Task: estimate the r²SCAN result for InTaCo2(110) [#225].
Answer: surface energy γ 2.26 J/m²

Q: What does r²SCAN give for the (0001) surface of Cs2Pd3Hg4Tl [R-3m]?
A: The surface energy γ is 0.07 J/m².

Q: What does r²SCAN give for Ga3Ni2Ba2Ge(100) [#8] (spin-unpolarized)?
A: The surface energy γ is 0.64 J/m².

Q: What does r2SCAN+rVV10 give for spinel CdY2Se4(111)?
A: The surface energy γ is 0.75 J/m².

Task: estimate the r2SCAN+rVV10 result for ThPd3Te4(210) [#223].
Answer: surface energy γ 0.57 J/m²

Q: What does r2SCAN+rVV10 give for ThTe2(102) [#62]?
A: The surface energy γ is 0.64 J/m².

Task: estimate the r2SCAN+rVV10 result for Rh3B2Bi(0001) [#187].
Answer: surface energy γ 1.00 J/m²

Q: What does r²SCAN give for rutile MgF2(100)?
A: The surface energy γ is 0.88 J/m².

Q: What does r²SCAN give for Au2Th(11-22) [#191]?
A: The surface energy γ is 1.17 J/m².

Task: estimate the r²SCAN result for RhLaSb(110) [#216].
Answer: surface energy γ 0.58 J/m²

Q: What does PBE give for OsPa(211) [#221]?
A: The surface energy γ is 1.18 J/m².

Task: estimate the r²SCAN result for AgPdBa2(110) [#225].
Answer: surface energy γ 0.48 J/m²

Q: What does r²SCAN give for Nb5B8O2(0001) [#164]?
A: The surface energy γ is 0.04 J/m².

Task: estimate the r²SCAN result for the (311) surface of C15 HfW2 [Fd-3m].
Answer: surface energy γ 3.26 J/m²

Task: estimate the PBE result for PdBa(211) [#221].
Answer: surface energy γ 0.44 J/m²

Q: What does PBE give for La3Si(101) [#139]?
A: The surface energy γ is 0.49 J/m².